First-principles data

At the ωB97M-V//ωB97X-D3(BJ) level, the gas-phase reaction Si(CH3)3(N(CH3)2) + SiCl(OSiH3)3 → SiCl(CH3)3 + Si(OSiH3)3(N(CH3)2) (second reactant: a molecular model of a chloride; surface modeled: silica) (remark: not checked against measurements) shows a ΔH_rxn at 298 K of -30.4 kJ/mol, a ΔrG(100 °C, 1 bar) of -23.4 kJ/mol, a ΔrG(200 °C, 1 bar) of -22.1 kJ/mol, a ΔrG(300 °C, 1 bar) of -20.8 kJ/mol and a ΔrG(400 °C, 1 bar) of -19.7 kJ/mol.
According to CCSD(T)//ωB97X-D3(BJ), the gas-phase ligand exchange SiH3N(CH3)2 + AlI3 → SiH3I + Al(N(CH3)2)I2 (remark: not checked against measurements) has a ΔH_rxn at 298 K of 11.8 kJ/mol.